{"formula": "cubic diamond (C)", "case": "Si_C defect, lowest-energy configuration for each charge state", "xc": "r2SCAN meta-GGA", "relaxation volume (charge 0) [Å³]": 9.0, "slope of the formation energy with tensile biaxial strain in the (001) plane (charge 0) [meV/%]": -454, "slope of the formation energy with tensile strain under uniaxial stress along [110] (charge 0) [meV/%]": -224}
{"formula": "amorphous SiO₂ surface with a coverage of 4.1 OH/nm²", "case": "etch step (*O)2SiF2 + H2S(g) → (*O)SiF2(SH) + *OH (H2S breaking the Si-O back bond; once the site has reacted with 1 HF), attack on the 1.61 Å bond of the Si with pre-reaction bonds to F (1.57, 1.58 Å) and O (1.60, 1.61 Å), in a cell of 1.45 nm²", "xc": "r2SCAN+rVV10", "remark": "one patch of a glass that a learned potential made; one site of one small amorphous model; the surface is metastable, as it has a lower form; charges from the smooth valence density", "Bader charge of the reacting Si atom at the transition state [e]": 3.18, "Bader charge of the reacting O atom at the transition state [e]": -1.54, "Bader charge of the reacting S atom at the transition state [e]": -0.52, "Bader charge of the reacting H atom at the transition state [e]": 0.55}
{"formula": "W(110) with 0.9 Br per nm² on its terrace", "case": "etch step *WBr + *Br → WBr2(g) (the W is an adatom, and takes Br from the terrace), 1.13 nm² cell", "xc": "transition-state theory on RPBE//r2SCAN+rVV10", "remark": "not checked against measurements; a higher saddle may lie on the way; the initial surface has a lower form; the products lie above the transition state", "log10 of the rate constant of crossing the barrier in s⁻¹ (25 °C)": 8.1, "log10 of the rate constant of crossing the barrier in s⁻¹ (250 °C)": 10.0, "log10 of the rate constant of crossing the barrier in s⁻¹ (600 °C)": 11.1}
{"formula": "one hydrogen atom introduced into the amorphous Mo₂C structure", "case": "ZPE-uncorrected, 1.75, 1.80 and 1.81 Å from nearby molybdenum atoms, at the highest TS of one cell's lowest-barrier percolating path", "xc": "r2SCAN meta-GGA", "remark": "not checked against measurements; for H in metallic glasses such barriers are mostly above the measured ones; a learned potential made the glass", "activation energy of permeation (per atom, from H2 gas) [eV]": 0.71, "activation energy of diffusion [eV]": 0.85}
{"formula": "BN", "sg": "F-43m", "case": "vacancy on B's site, charge -3", "xc": "HSE06 hybrid DFT", "remark": "a lower structure may have been missed; this charge state may not be the stable one", "distance from the vacant site to N (the 4 nearest N) [Å]": 1.69}
{"formula": "InGaZnO₄ in the amorphous state", "case": "Ga atom (bonded to 4 O at 1.80 to 1.88 Å) (the highest in coupling of 3 such), no defects, quench #3", "xc": "r2SCAN meta-GGA", "remark": "such values missed their lab check; a learned potential made the glass", "quadrupole coupling C_Q of ⁷¹Ga [MHz]": 20.8, "field-gradient asymmetry η": 0.42}
{"formula": "monoclinic HfO2", "sg": "P21/c", "case": "Cu on Hf's site, net spin 2 μB at charge -1 and 1 μB at charge -2, in a metastable form at charge -1", "xc": "r2SCAN meta-GGA", "remark": "the host also self-traps holes; such energies were too low in their lab check", "vertical photoionization energy (hole release from charge -1) [eV]": 2.40}
{"formula": "θ-Al₂O₃", "case": "Vac_O defect, charge -1, spin 1/2, on the O site with 3 Al at a mean 1.79 Å, about Cs symmetry, nucleus: Al with 3 O at 1.81 to 1.88 Å and 1 Al at 2.46 Å, 3.04 Å from the atom with the most spin, mean of 2 alike", "xc": "DD-PBE0 on HSE06 geometries", "remark": "the isotropic part lacks core polarization", "isotropic ²⁷Al hyperfine coupling a [MHz]": 164, "axial ²⁷Al hyperfine coupling b (A∥ = a + 2b) [MHz]": 23.8}
{"formula": "Nb₂B₃", "sg": "Cmcm", "case": "r²SCAN geometry, c < a < b setting", "xc": "r2SCAN + Boltzmann transport with a constant mean free path", "remark": "this method missed its lab check; the bands' parts of the mean Hall coefficient nearly cancel, so unequal scattering could change even its sign", "apparent carrier density from the size of the mean Hall coefficient at 295 K [×10²² cm⁻³]": 13.7, "Hall mobility at 295 K per nm of mean free path [cm²/(V s)]": 0.421}
{"formula": "(Mg, Si)-codoped w-Al₀.₆₇Sc₀.₃₃N with Mg on 8.33% and Si on 8.33% of cation sites", "case": "stress-free, Al₂₄Sc₁₆Si₄Mg₄N₄₈ SQS supercell, one configuration", "xc": "DFT (PBEsol)", "remark": "not checked against measurements", "lattice constant a [Å]": 3.277, "lattice constant c [Å]": 4.976}
{"formula": "non-crystalline Si₃N₄ with 4.3 surface NH₂ and 4.3 surface NH per square nanometer", "case": "reaction [C4H11N]* + MoCl5 → [C4H11N]·MoCl5 at a full inhibitor layer of butylamine (bound by BuNH2 → C4H11N*; 1.7 per nm²), less one molecule per cell,, surface cell area 1.16 nm², p = 10 Pa", "xc": "transition-state theory on rev-vdW-DF2//r2SCAN+rVV10", "remark": "not checked against measurements; its edge-sharing tetrahedra may be unusually reactive; one patch of a glass that a learned potential made; the slab has a lower form; with estimated vibrations", "log10 of the net rate per site in s⁻¹, ignoring competing reactions (250 °C)": -7.4, "log10 of the net rate per site in s⁻¹, ignoring competing reactions (400 °C)": -5.1, "log10 of the net rate per site in s⁻¹, ignoring competing reactions (550 °C)": -4.5}
{"formula": "gas-phase dissociation Ru(acac)2(CO) → Ru(acac)2 + CO", "case": "acac: acetylacetonato", "xc": "B2GP-PLYP-D3(BJ)//ωB97X-D3(BJ)", "remark": "not checked against measurements", "bond dissociation energy at 0 K [eV]": 1.98}
{"formula": "isolated neutral V–Ba atom pair", "case": "lowest electronic state found, unrestricted calculation", "xc": "scalar-relativistic r2SCAN", "net number of unpaired spins (0.3 Å apart)": 1, "net number of unpaired spins (0.35 Å apart)": 1, "net number of unpaired spins (0.4 Å apart)": 5, "net number of unpaired spins (0.45 Å apart)": 1, "net number of unpaired spins (0.5 Å apart)": 1, "net number of unpaired spins (0.6 Å apart)": 1}
{"formula": "one Ne atom on free-standing monolayer h-BN with a four-atom hole (one N and its three neighbours) whose 6 rim atoms are replaced by O", "xc": "transition-state theory on RPBE-D3(0) on r2SCAN+rVV10 geometries", "remark": "not checked against measurements; rough, by a factor of ten or more; no tunnelling", "log10 of the rate of crossing the barrier through the sheet in s⁻¹ (per opening, from the gas at 1 bar, 25 °C)": -0.7, "log10 of the rate of crossing the barrier through the sheet in s⁻¹ (per opening, from the gas at 1 bar, 400 °C)": 3.4}
{"formula": "amorphous Al₂O₃ on an amorphous SiO₂ substrate", "case": "Al atom (bonded to 4 O at 1.75 to 1.81 Å; 4.8 Å into the amorphous Al2O3 from the interface) in a stack", "xc": "r2SCAN ΔSCF on HSE06 geometries", "remark": "atoms' shifts narrowly missed their lab check; one small model of the interface; the frozen core made Al's shifts 12% off in test molecules", "core-level Al 2p binding-energy shift (relative to the mean line inside the amorphous Al2O3) [eV]": 0.32}
{"formula": "reaction CHFCl₂(g) + e⁻ → CHFCl⁺(g) + Cl⁻(g) + e⁻", "xc": "ωB97M-V//ωB97X-D3(BJ)", "remark": "not checked against measurements", "thermochemical threshold energy at 0 K [eV]": 8.20}